Calculated properties

monoclinic YFeGe<sub>2</sub> [P2<sub>1</sub>/m, monoclinic] was studied in r²SCAN, where its compression modulus equals 94 GPa.
monoclinic C<sub>6</sub>H<sub>12</sub>O [Pc, monoclinic] was studied in r2SCAN+rVV10, where its compression modulus equals 11 GPa.
Within r²SCAN, TaMo2B2 [P4/mbm] is found to have a compression modulus of 298 GPa.
hexagonal YGa<sub>2</sub> [P6/mmm, hexagonal] was studied in r²SCAN, where its compression modulus equals 82 GPa.
tetragonal Mg<sub>4</sub>PtAu [P4/mmm, tetragonal] was studied in r²SCAN, where its compression modulus equals 67 GPa.
Within r²SCAN, TaSeO5 [P1] is found to have a compression modulus of 38 GPa.
rhombohedral Tl<sub>3</sub>RhO<sub>6</sub> [R-3, rhombohedral] was studied in r²SCAN, where its compression modulus equals 131 GPa.
Within r2SCAN+rVV10, monoclinic SiSe<sub>2</sub> [P2<sub>1</sub>/c, monoclinic] is found to have a compression modulus of 15 GPa.
Within r²SCAN, rhombohedral TlIO<sub>3</sub> [R3m, rhombohedral] is found to have a compression modulus of 28 GPa.
Within r²SCAN, tetragonal Ca<sub>2</sub>FePt<sub>3</sub>Ge<sub>4</sub> [P-4m2, tetragonal] is found to have a compression modulus of 111 GPa.
tetragonal ScMnAu<sub>4</sub> [P4/mmm, tetragonal] was studied in r²SCAN, where its compression modulus equals 129 GPa.
Within r2SCAN+U, rhombohedral NaV<sub>3</sub>(SO<sub>4</sub>)<sub>2</sub>(OH)<sub>6</sub> [R-3m, rhombohedral] is found to have a compression modulus of 61 GPa.